DFT-PBEsol run on PtNiAl3 (P3m1) finished: ΔEf = -0.8 eV/atom
PBE+U run on Cs₂EuAs₅ (Cmc2₁, No. 36) finished: ΔEf = -0.5 eV/atom
DFT-PBE run on PtTa₄C₄Sn (P3m1, No. 156) (remark: doubtful: it includes the strain energy of another functional's geometry) finished: ΔEf = 0.1 eV/atom
MACE-MPA-0 (machine-learned potential) run on HfPd₂Te₄Se₂ (P3m1, No. 156) (remark: doubtful: it includes the strain energy of another functional's geometry) finished: ΔEf = -0.5 eV/atom
r2SCAN+rVV10 run on CuC₂N₂S₂ (P1̄, No. 2) (remark: doubtful: it includes the strain energy of another functional's geometry) finished: ΔEf = 0.2 eV/atom
DFT-PBEsol run on CdCuS₂ (P3m1, No. 156) finished: ΔEf = -0.3 eV/atom
DFT-PBEsol run on Co₃NiGe₄ (R3, No. 146) (remark: doubtful: it includes the strain energy of another functional's geometry) finished: ΔEf = -0.3 eV/atom
DFT (LDA) run on Mg₂Zn₂S₃Se (P3m1, No. 156) finished: ΔEf = -1.1 eV/atom
DFT-PBEsol run on RbTlO (P4/nmm, No. 129) finished: ΔEf = -0.8 eV/atom
optB88-vdW run on TiZr₂O₆ (C222, No. 21) finished: ΔEf = -3.3 eV/atom
MACE-MPA-0 (machine-learned potential) run on In₃SbS₄ (I4̄2m, No. 121) (remark: doubtful: it relaxed to a cell whose proportions differ from the given one's by over 8%) finished: ΔEf = -0.2 eV/atom
DFT-PBE run on Fe3O5 (Amm2) finished: ΔEf = -1.2 eV/atom
RPBE run on W2GeSi3 (Pm) (remark: doubtful: it includes the strain energy of another functional's geometry) finished: ΔEf = -0.2 eV/atom
DFT-PBE run on RuRhNi (P3m1, No. 156) finished: ΔEf = 0.1 eV/atom
DFT-PBE run on Pb₆SnSe₇ (R3̄, No. 148) (remark: doubtful: it includes the strain energy of another functional's geometry) finished: ΔEf = -0.5 eV/atom
MACE-MPA-0 (machine-learned potential) run on PdCoSi₂ (P4/mmm, No. 123) (remark: doubtful: it relaxed to a cell whose proportions differ from the given one's by over 8%) finished: ΔEf = -0.3 eV/atom